Computed values

Compound & Symmetry & Case & Method & Remark & Result \\
\hline
w-AlN & - & pair made of a Ca substitutional on Al and a Be substitutional on Al, charge-state-specific ground-state geometry & DFT-r2SCAN & not checked against measurements & (0/-) charge transition level above the VBM 0.25 eV; pressure coefficient of the (0/-1) charge transition level with respect to the valence band edge 7 meV/GPa; pressure dependence of the (0/-1) level depth below E_C, d(E_C − E_T)/dP 35 meV/GPa \\
antiferrodistortive TiSrO3 & - & Os substitutional on Ti, N↑ − N↓ equivalent to 1 μB at q = -1 and 0 μB at q = -2 & DFT-r2SCAN & depends on the cell's size; may include a distortion of the host itself; this method missed its lab check & (-/2-) charge transition level above the VBM 2.14 eV; (-/2-) charge transition level below the CBM 0.16 eV \\
diamond-cubic Ge & Fd-3m & As on Ge's site next to As on Ge's site, in its lowest form at each charge & DFT-r2SCAN & the pair may not be bound & (2+/+) charge transition level above the VBM 0.01 eV; pressure coefficient of the (+2/+1) charge transition level with respect to the valence band edge 9 meV/GPa; pressure dependence of the (+2/+1) level depth below E_C, d(E_C − E_T)/dP 37 meV/GPa \\
monoclinic HfO2 & P21/c & In on Hf's site next to S on O's site, in its lowest form at each charge & DFT-r2SCAN & its two charges lie on unlike sites or axes; not checked against measurements & (3+/+) charge transition level above the VBM 0.98 eV; pressure coefficient of the (+3/+1) charge transition level with respect to the valence band edge -13 meV/GPa; pressure dependence of the (+3/+1) level depth below E_C, d(E_C − E_T)/dP 18 meV/GPa \\